Simulation summary

With r2SCAN, we obtain for Ag<sub>2</sub>CdSTe (P3m1) (on the lattice of Na2CdSTe) (remark: doubtful: the gap is so narrow that the bands may be crossed or inverted) a computed bandgap energy of 0.11 eV. Calculations on Ta<sub>3</sub>VRh<sub>2</sub> (Fmm2) with PBEsol yield a computed bandgap energy of 0.00 eV. With mTASK, we obtain for Ge4STe3 (R3m) (remark: doubtful: the gap is so narrow that the bands may be crossed or inverted) a computed bandgap energy of 0.02 eV. With DD-PBE0, we obtain for NaZn2AlSe4 (I-42m) a computed bandgap energy of 2.72 eV. With HSE06, we obtain for scandium aluminate (P6<sub>3</sub>/mmc) a computed bandgap energy of 4.55 eV. With sX-LDA, we obtain for IrIn<sub>2</sub> (Fm-3m) (on the lattice of IrPb2) a computed bandgap energy of 0.00 eV. With HSE06, we obtain for HgInGa<sub>4</sub>Se<sub>8</sub> (P-42m) a computed bandgap energy of 0.00 eV. Calculations on Cu<sub>4</sub>Zr<sub>2</sub>Te<sub>5</sub>S (Cm) with evGW@r2SCAN yield a computed bandgap energy of 0.70 eV.